First-principles data

At the r2SCAN with HSE06 band edges level, a vacant U site (VU) in Ba$_2$CaUO$_6$ in C2/m (in the growth that favours it most) (remark: further charges may be stable) shows a charge-state +4 formation energy (E$_F$ at the VB maximum) of 1.29 eV, a charge-state +3 formation energy (E$_F$ at the VB maximum) of 1.47 eV, a charge-state +2 formation energy (E$_F$ at the VB maximum) of 2.48 eV, a charge-state +1 formation energy (E$_F$ at the VB maximum) of 4.67 eV, a charge-state 0 formation energy (E$_F$ at the VB maximum) of 6.50 eV and a charge-state -1 formation energy (E$_F$ at the VB maximum) of 8.57 eV.